First-principles data

## pristine TiN(100), surface Ti atom (bonded to 5 N and H, and to Si of the adsorbate; 0.1 Å below the adsorbate-free surface's top heavy atom) beside the adsorbed product of the step Si2H6 → SiH3* + SiH3*, at a coverage of 0.86/nm²
r²SCAN on r²SCAN+rVV10 geometries results
remark: the product may have lower forms
Bader charge of Ti (ground state): 1.82 e
Bader charge of Ti (with the core hole, counting its charge): 1.44 e

## gas-phase ligand exchange Pt(CH3)3Cp + BH3 → PtH(CH3)2Cp + BH2CH3
transition-state theory with Eckart tunneling on PBE0-D3(BJ)//ωB97X-D3(BJ) results
remark: not checked against measurements
log10 of the rate constant in cm³ molecule⁻¹ s⁻¹ (400 °C, high-pressure limit): -17.9

## the reaction MoCl5(g) + 11/2 SiHCl3(g) + H2(g) → MoSi2(s) + 7/2 SiCl4(g) + 15/2 HCl(g)
CCSD(T) with measured sublimation enthalpies and rev-vdW-DF2's formation energy of the solid results
reaction enthalpy at 298 K: -0.82 eV

## the gas-phase ion-pair formation e⁻ + Fe(CO)4(NCMe) → Fe(CO)3(NCMe)⁻ (rearranged) + CO⁺ + e⁻, NCMe: acetonitrile
r²SCAN-D4//ωB97X-D3(BJ) results
remark: not checked against measurements; the double hybrid and the other functionals disagree
thermochemical threshold energy at 0 K: 13.23 eV